{"formula": "Mo2Pt2Se7Te", "sg": "P3m1", "xc": "r2SCAN", "remark": "doubtful: a missing or small moment may come from starting with too little spin, or none", "density of states within about 0.4 eV of the Fermi level [states/eV per atom]": 0.472}
{"formula": "MnFeCo2Ni6", "sg": "Pm", "xc": "r2SCAN", "density of states within about 0.4 eV of the Fermi level [states/eV per atom]": 0.968, "spin polarisation near the Fermi level [%]": -66.99, "highest zone-centre vibration of the computed cell [cm⁻¹]": 348.5, "largest spin moment on one atom [μB]": 3.403, "energy of mixing from FeCoNi3 and MnCoNi3 in the R3m structure [meV/atom]": 2.918}
{"formula": "B6N5As", "sg": "Pmm2", "xc": "LDA", "density of states within about 0.4 eV of the Fermi level [states/eV per atom]": 0.030}
{"formula": "VB4", "sg": "C2/m", "xc": "HSE06", "density of states within about 0.4 eV of the Fermi level [states/eV per atom]": 0.251}
{"formula": "Mg9InSn2", "sg": "P4/mmm", "case": "on the lattice of Mg9InGa2", "xc": "r2SCAN", "density of states within about 0.4 eV of the Fermi level [states/eV per atom]": 0.345}
{"formula": "Ta2NbW3C4", "sg": "Pm", "xc": "r2SCAN", "density of states within about 0.4 eV of the Fermi level [states/eV per atom]": 0.420, "shear modulus (Hill average) [GPa]": 141.7, "Young's modulus (Hill average) [GPa]": 370.1, "highest zone-centre vibration of the computed cell [cm⁻¹]": 672.4, "energy of mixing from TaNb2C2 and TaW2C2 in the R-3m structure [meV/atom]": -1.477, "Poisson's ratio (Hill average)": 0.306}
{"formula": "Ba4Mg2PdAuSn4", "sg": "Imm2", "xc": "HSE06", "density of states within about 0.4 eV of the Fermi level [states/eV per atom]": 0.657}
{"formula": "V4SiS8", "sg": "F-43m", "case": "cell parameters taken from V4SiSe8", "xc": "rMS-RPBEl", "density of states within about 0.4 eV of the Fermi level [states/eV per atom]": 0.295, "spin polarisation near the Fermi level [%]": -77.72, "largest spin moment on one atom [μB]": 1.052}
{"formula": "titanium(III) phosphate", "sg": "Cmcm", "xc": "LDA", "remark": "doubtful", "density of states within about 0.4 eV of the Fermi level [states/eV per atom]": 0.356}
{"formula": "Ta6ZnGa2Al3", "sg": "C2", "xc": "PBEsol", "density of states within about 0.4 eV of the Fermi level [states/eV per atom]": 0.423, "highest zone-centre vibration of the computed cell [cm⁻¹]": 374.9, "energy of mixing from Ta2ZnAl and Ta2GaAl in the Amm2 structure [meV/atom]": -8.737}
{"formula": "SnGeTe2", "sg": "Pm", "xc": "rVV10", "density of states within about 0.4 eV of the Fermi level [states/eV per atom]": 0.134, "highest zone-centre vibration of the computed cell [cm⁻¹]": 172.0, "energy of mixing from GeTe and SnTe in the P3m1 structure [meV/atom]": 6.841}
{"formula": "Mg3La3Sc3Cd2In", "sg": "Imm2", "xc": "PBEsol", "density of states within about 0.4 eV of the Fermi level [states/eV per atom]": 1.000, "highest zone-centre vibration of the computed cell [cm⁻¹]": 221.2, "energy of mixing from MgLaScIn and MgLaScCd in the F-43m structure [meV/atom]": -0.164}
{"formula": "Zr2TiAg3Zn3In3", "sg": "Cmm2", "xc": "PBEsol", "density of states within about 0.4 eV of the Fermi level [states/eV per atom]": 0.495, "shear modulus (Hill average) [GPa]": 42.28, "Young's modulus (Hill average) [GPa]": 111.9, "highest zone-centre vibration of the computed cell [cm⁻¹]": 221.8, "energy of mixing from TiAgZnIn and ZrAgZnIn in the P4mm structure [meV/atom]": 2.739, "Poisson's ratio (Hill average)": 0.324}
{"formula": "silver indium sulfide", "sg": "Pmn21", "xc": "LAK", "density of states within about 0.4 eV of the Fermi level [states/eV per atom]": 0.051}
{"formula": "Ti2TaAlC2", "sg": "P63mc", "xc": "r2SCAN", "density of states within about 0.4 eV of the Fermi level [states/eV per atom]": 0.314}
{"formula": "MgSc4Zr", "sg": "P4/mmm", "xc": "SCAN+rVV10", "density of states within about 0.4 eV of the Fermi level [states/eV per atom]": 1.382}
{"formula": "Ca2HfZrSb2P2", "sg": "P2/m", "xc": "r2SCAN", "density of states within about 0.4 eV of the Fermi level [states/eV per atom]": 0.157, "highest zone-centre vibration of the computed cell [cm⁻¹]": 265.6, "energy of mixing from Ca2HfZrSb4 and Ca2HfZrP4 in the P2/m structure [meV/atom]": 115.1}
{"formula": "SnGeC", "sg": "F222", "xc": "HSE06", "density of states within about 0.4 eV of the Fermi level [states/eV per atom]": 0.275}
{"formula": "Sc3Ru2Tl", "sg": "P4/mmm", "xc": "PBEsol", "density of states within about 0.4 eV of the Fermi level [states/eV per atom]": 0.460}
{"formula": "TaGa3", "sg": "Fmmm", "xc": "r2SCAN", "density of states within about 0.4 eV of the Fermi level [states/eV per atom]": 0.198, "highest zone-centre vibration of the computed cell [cm⁻¹]": 244.2}
{"formula": "TiMoSiC3", "sg": "P3m1", "xc": "optB88-vdW", "density of states within about 0.4 eV of the Fermi level [states/eV per atom]": 0.270}
{"formula": "dichromium boride", "sg": "I4/mcm", "xc": "LDA", "density of states within about 0.4 eV of the Fermi level [states/eV per atom]": 0.804}
{"formula": "Hf2SnPtSe8", "sg": "P2/m", "case": "uniaxial [100] strain of -2.4%", "xc": "vdW-DF-cx", "density of states within about 0.4 eV of the Fermi level [states/eV per atom]": 0.257}
{"formula": "MnGa2", "sg": "P6/mmm", "xc": "HSE06", "density of states within about 0.4 eV of the Fermi level [states/eV per atom]": 0.333, "highest zone-centre vibration of the computed cell [cm⁻¹]": 221.5, "largest spin moment on one atom [μB]": 4.513}